First-principles data

At the PET-OMAD-S (machine-learned potential) level, GaCaBa (space group P4/nmm, tetragonal) shows a bulk modulus B of 21 GPa.

According to PET-OMat-S (machine-learned potential), Rh2Lu2Sb (space group Immm, orthorhombic) has a bulk modulus B of 114 GPa.

At the DFT-r2SCAN level, BaAg2Sn3 (space group P6/mmm) shows a bulk modulus B of 52 GPa.

According to DFT-PBEsol, AlIn2La (space group P4/mmm, tetragonal) has a bulk modulus B of 61 GPa.

According to DFT-PBEsol, Cs2Al2Sb2S (space group C2/m) has a bulk modulus B of 23 GPa.

According to DFT-PBEsol, Ga3AlN4 (space group P-43m, cubic) has a bulk modulus B of 192 GPa.

At the DFT-r2SCAN level, NiVSrAs2 (space group I-4m2, tetragonal) shows a bulk modulus B of 70 GPa.

According to DFT-PBEsol, W5Ta4 (space group P-3m1, trigonal) has a bulk modulus B of 269 GPa.

According to MACE-MPA-0 (machine-learned potential), Ni2CaLa2 (space group Cmmm, orthorhombic) has a bulk modulus B of 37 GPa.

According to SevenNet-0 (machine-learned potential), BiGa2AsO8 (space group Cmmm, orthorhombic) has a bulk modulus B of 148 GPa.

According to DFT-PBEsol, Rh2MgCaN2 (space group Fmmm, orthorhombic) has a bulk modulus B of 129 GPa.

At the DFT-PBEsol level, Ag3InAu4Sr4 (space group P1, triclinic) shows a bulk modulus B of 59 GPa.

At the MACE-MPA-0 (machine-learned potential) level, CuPt3Y2 (space group R-3m, rhombohedral) shows a bulk modulus B of 138 GPa.

According to MACE-MPA-0 (machine-learned potential), CuInAl3GaO8 (space group R3m) has a bulk modulus B of 171 GPa.

At the DFT-PBEsol level, Mg2PbSnTe4 (space group Pmm2) shows a bulk modulus B of 47 GPa.

At the DFT-PBEsol level, Au2HgSiTe4 (space group I-42m) shows a bulk modulus B of 55 GPa.